Calculated properties

Y₆Pb₃O₂ (I4/mmm, No. 139) by MACE-MPA-0 (machine-learned potential) -> bulk modulus 55 GPa
Hg₇Se₃Te₄ (R3m, No. 160) by PET-MAD-S 1.6 (machine-learned potential) -> bulk modulus 41 GPa